DFT results

Formula & Theory & Remark & N$_{2}$ migration barrier standard deviation (lowest single hop per site, over sites next to voids, defect charge 0) [eV] \\
\hline
an interstitial N2 molecule in amorphous In-Ga-Zn oxide (In:Ga:Zn = 1:1:4) & HSE06 (relaxed in HSE06) & a learned potential made the glass; not checked against measurements; a lower hop is often missed; one hop doesn't show how mobile it is & 0.63 \\
interstitial N$_{2}$ in amorphous Ga-Zn-O (Ga:Zn = 5:1) & HSE06 hybrid DFT & a learned potential made the glass; not checked against measurements; a lower hop is often missed; one hop doesn't show how mobile it is & 0.87 \\